First-principles data

At the TASK level, oxygen interstitial close to the SiO2/Si3N4 interface (amorphous SiO2 layer, 3.0 Å away from interface 1, bonded to 2 silicon atom(s) when the charge is 0 and 2 when it is -2) (remark: one site in one model; the defect moves or rebonds away from this site; not converged with the cell's size; the same calculation in HSE06 missed its lab check) shows a thermodynamic transition level ε(0/-2) relative to the valence band maximum of amorphous Si3N4 of 1.01 eV.